r2SCAN+U predicts that W7O25P2 (space group P21/c, no. 14) has a mean atomic volume of 13.7 Å³/atom. r²SCAN predicts that SrSc4Cu5 (space group P4/mmm) has an elastic constant C11 of 117 GPa, an elastic constant C12 of 57.2 GPa, an elastic constant C13 of 54.2 GPa, an elastic constant C33 of 130 GPa, an elastic constant C44 of 33.2 GPa and an elastic constant C66 of 47.4 GPa.